Simulation summary

[r2SCAN] interstitial H near the interface of Si₃N₄ on the polar faces of Al₀.₂₅Ga₀.₇₅N, 1.7 Å into the amorphous Si3N4 from interface 1, the metal face, (0001), of Al0.25Ga0.75N against Si3N4, bonded to 1 N at charge +1, bonded to 1 Ga at charge -1 (remark: one site in one model; a metastable level in HSE06; the H stays a proton, with its electrons on the stack's own atoms; the same calculation in HSE06 missed its lab check): 0/-1 CTL relative to the Al₀.₂₅Ga₀.₇₅N VBM = 2.07 eV
[HISS] oxygen vacancy (V_O) in the vicinity of the Al₂O₃/Al₀.₂₅Ga₀.₇₅N(0001) interface, 1.1 Å into the amorphous Al2O3 from interface 2, the N face, (000-1), of Al0.25Ga0.75N against Al2O3, at a site bonded to 3 Al (remark: one site in one model; a metastable level in HSE06; the defect moves or rebonds away from this site; the same calculation in HSE06 missed its lab check): +1/0 CTL relative to the Al₀.₂₅Ga₀.₇₅N VBM = 1.94 eV